Calculated properties

Q: What does transition-state theory on ωB97M-V//r2SCAN+rVV10 give for the reaction [C4H7O2]* + MoO2Cl2 → Cl* + [C4H7O2]MoO2Cl at a full inhibitor layer of butanoic acid (bound by nPrCOOH + OH* → C4H7O2* + H2O; 3.4 per nm²) on a-SiO2 slab with 4.1 surface OH per nm² (1.45 nm² surface unit cell, gas-phase pressure of 10 Pa) (remark: not checked against measurements; one patch of a glass that a learned potential made; the slab has a lower form; with estimated vibrations)?
A: The common logarithm of the net per-site reaction rate in s⁻¹ at 250 °C, competition from other reactions ignored is -11.2, the common logarithm of the net per-site reaction rate in s⁻¹ at 400 °C, competition from other reactions ignored is -8.9 and the common logarithm of the net per-site reaction rate in s⁻¹ at 550 °C, competition from other reactions ignored is -7.4.